1. Ni4N [Pm-3m], -0.8% biaxial strain in the (001) plane: r2SCAN (remark: without LO-TO splitting) top zone-centre optical mode 621 cm-1